formula & system & theory & remark & result \\
\hline
2H-WS2 (P63/mmc) with Ta on 3.12% of the W sites (5.7×10²⁰ cm⁻³) & bulk layered crystal, periodic array of neutral dopants, at the undoped r2SCAN+rVV10 lattice, no spin-orbit coupling & r²SCAN on r²SCAN+rVV10 geometries & not checked against measurements & energy of the conduction valley at 0.25 of the way from K to H relative to the band edge (undoped host) 0.168 eV; change on doping in the energy of the conduction valley at 0.25 of the way from K to H relative to the band edge 0.011 eV \\
2H-WS$_{2}$ (P63/mmc) with a substitutional N_S density of 5.7×10²⁰ cm⁻³ (1.56% of the S sublattice) & bulk layered crystal, periodic array of neutral dopants, at the undoped r2SCAN+rVV10 lattice, no spin-orbit coupling & r²SCAN on r²SCAN+rVV10 geometries & not checked against measurements & energy of the conduction valley at 0.25 of the way from K to H relative to the band edge (undoped host) 0.169 eV; change on doping in the energy of the conduction valley at 0.25 of the way from K to H relative to the band edge -0.069 eV \\
2H-MoSe$_{2}$ (P63/mmc) with a substitutional Nb_Mo density of 3.2×10²⁰ cm⁻³ (2% of the Mo sublattice) & bulk layered crystal, periodic array of neutral dopants, at the undoped r2SCAN+rVV10 lattice, no spin-orbit coupling & r²SCAN on r²SCAN+rVV10 geometries & not checked against measurements & energy of the conduction valley at 0.25 of the way from K to H relative to the band edge (undoped host) 0.179 eV; change on doping in the energy of the conduction valley at 0.25 of the way from K to H relative to the band edge 0.004 eV; depth of the valence valley at K below the valence band edge (undoped host) 0.323 eV; change on doping in the depth of the valence valley at K below the valence band edge -0.035 eV \\
2H-WSe2 (P63/mmc) with V on 2% of the W sites (3.2×10²⁰ cm⁻³) & bulk layered crystal, periodic array of neutral dopants, at the undoped r2SCAN+rVV10 lattice, no spin-orbit coupling & LAK on r²SCAN+rVV10 geometries & not checked against measurements & energy of the conduction valley at 0.25 of the way from K to H relative to the band edge (undoped host) 0.260 eV; change on doping in the energy of the conduction valley at 0.25 of the way from K to H relative to the band edge -0.008 eV; depth of the valence valley at K below the valence band edge (undoped host) 0.223 eV; change on doping in the depth of the valence valley at K below the valence band edge -0.019 eV \\
2H-MoSe$_{2}$ (P63/mmc) with a substitutional Ta_Mo density of 6.7×10²⁰ cm⁻³ (4.17% of the Mo sublattice) & bulk layered crystal, periodic array of neutral dopants, at the undoped r2SCAN+rVV10 lattice, no spin-orbit coupling & r²SCAN on r²SCAN+rVV10 geometries & not checked against measurements & energy of the conduction valley at 0.25 of the way from K to H relative to the band edge (undoped host) 0.179 eV; change on doping in the energy of the conduction valley at 0.25 of the way from K to H relative to the band edge 0.011 eV; depth of the valence valley at K below the valence band edge (undoped host) 0.323 eV; change on doping in the depth of the valence valley at K below the valence band edge -0.072 eV \\